Calculated properties

hexagonal NbSi2 (niobium disilicide) [P6222], randomly distributed Nb vacancies, 5.8 per 100 lattice sites, or 17% of the Nb sites | DFT-PBEsol | typical dNN(Nb–Nb): 3.19 Å | typical separation of Nb from its nearest Si neighbour: 2.59 Å | typical dNN(Si–Si): 2.54 Å